## Li6UO6 [R-3m], +3% biaxial strain in the (0001) plane
r2SCAN meta-GGA results
low-frequency dielectric constant: 7.1

## LuHBrI [P3̄m1]
r2SCAN+D3(BJ) results
hole effective mass m_h* harmonically averaged over directions: 0.953 mₑ
arithmetic mean of the Voigt and Reuss shear moduli: 17.58 GPa
Hill-averaged Young's modulus: 43.86 GPa
stiffness matrix element C11: 99.42 GPa
stiffness matrix element C12: 26.14 GPa